DFT results

clean Pt(111), one impact of a neutral 4 eV Xe atom, target at 0 K, bombarded at 45° to the normal, line of incidence 1.34 and 1.03 Å from two Pt atoms in the top surface plane, depth zero at the highest host atom, negative on the vacuum side by r2SCAN molecular dynamics (remark: one trajectory, not a mean) -> slab kinetic energy at 166.1 fs 0.53 eV, slab kinetic energy at 172.1 fs 0.65 eV, slab kinetic energy at 250.1 fs 0.65 eV, slab kinetic energy at 286.1 fs 0.43 eV, slab kinetic energy at 322.1 fs 0.56 eV, slab kinetic energy at 394.1 fs 1.12 eV
periodic (110) heterostructure of rutile-structured TiO$_2$ and ZrO$_2$, 1 and 1 cation planes in turn, stress-free, space group Pc, the ideal rutile cell's axes a ≤ b, single domain at 0 K and fixed strain by r2SCAN+rVV10 with PBEsol's Born charges and ε∞ (remark: this method missed its lab check; the cell is polar, so this may be a frozen ferroelectric's response; undoped rutile TiO2 comes out much too soft) -> dielectric constant κ normal to the layers, averaged over the field range ±1 MV/cm 51.7, ΔP$_⊥$ at an out-of-plane field of 1 MV/cm 4.49 μC/cm², dielectric energy density under a field of 1 MV/cm applied normal to the layers 2.23 J/cm³
alpha-AlF$_3$, S$_{\mathrm{F}}$ by G0W0@r2SCAN + r2SCAN relaxation energies (remark: an unsure finite-size correction; the carriers may be the host's own; a charge may not be stable; the host's gap may be too narrow; not converged with the cell's size; not checked against measurements) -> E(+4/+5) - E$_{VBM}$ 2.54 eV
cyclo[CCHCHCHCHCH]* + O* → cyclo[CCHCHCCHCH]* + OH* on W(110) by harmonic transition-state theory on RPBE//rev-vdW-DF2 -> log10(k$_f$/s⁻¹) at 200 °C, per site at unit coverages -3.8, log10(k$_f$/s⁻¹) at 300 °C, per site at unit coverages -0.9, log10(k$_f$/s⁻¹) at 400 °C, per site at unit coverages 1.1, log10 k$_b$ (s⁻¹ per site, unit coverages) at 300 °C 9.7
alpha-quartz SiO2 (P3221), N on O's site next to interstitial Cu, charge +2, spin 1, about C1 symmetry by DD-PBE0 on HSE06 geometries -> total spin population on the Cu atoms 0.84 electrons, total spin population on the N atoms 0.94 electrons, total spin population on the O atoms 0.22 electrons, total spin population on the Si atoms 0.00 electrons
cubic BN, Si$_{\mathrm{B}}$, global-minimum configuration found for each charge state by hybrid DFT (HSE06) (remark: a charge isn't stable at this strain; not checked against measurements) -> (+1/-1) charge transition level above the VBM at -1.5% hydrostatic volume change 5.840 eV, (+1/-1) transition level above the valence band maximum under -2% biaxial (001) in-plane strain, for the lowest-energy orientation 5.800 eV, (+1/-1) transition level above the valence band maximum under +2% biaxial (001) in-plane strain, for the lowest-energy orientation 5.442 eV
gas-phase reaction Hf(NEtMe)(OMe)3 → Hf(OMe)3 + NEtMe by a collision-limit estimate on r2SCAN-D4//PBE0-D3(BJ) (remark: not checked against measurements) -> log₁₀ of the upper-bound high-pressure-limit rate coefficient in s⁻¹ at 200 °C -17.3, log₁₀ of the upper-bound high-pressure-limit rate coefficient in s⁻¹ at 300 °C -10.6, log₁₀ of the upper-bound high-pressure-limit rate coefficient in s⁻¹ at 400 °C -5.9
Nb-substituted 2H-WSe$_2$ (P63/mmc, 3.12% of W replaced, N_Nb = 5.0×10²⁰ cm⁻³), non-SOC calculation, bulk layered phase, ordered array of charge-neutral dopants, undoped lattice constants from r2SCAN+rVV10 by TASK on r2SCAN+rVV10 geometries (remark: not checked against measurements) -> VBM shift upon doping, with host-core alignment 0.062 eV, retained spectral weight at the valence band maximum (VBM) 97 %, Nb character of the VBM 3.6 %, conduction-band shift ΔE$_c$ relative to the undoped crystal, aligned at the host cores 0.023 eV, conduction-band-edge spectral weight after doping 98 %, Nb contribution to the conduction band minimum 0.8 %